Bi2Sb4Se4Te5 (P1, No. 1), Pb dopant on a Sb site (Pb_{Sb}) (site 3 of 4), 1 of 8 replaced | r2SCAN+D3(BJ) | unit-cell edge length a 4.197 angstrom | b-axis length 10.38 angstrom | lattice constant c 11.17 angstrom | doped-site bond distance d_avg, averaged over the 6 nearest neighbours 3.125 angstrom | atomic volume change ΔΩ/Ω0 -0.142 %
Cr3Ge (Pm-3n), Sb substituting for Ge, 1 in 8 | PET-MAD-S 1.6 (machine-learned potential) | substitution energy E_sub 1.4 eV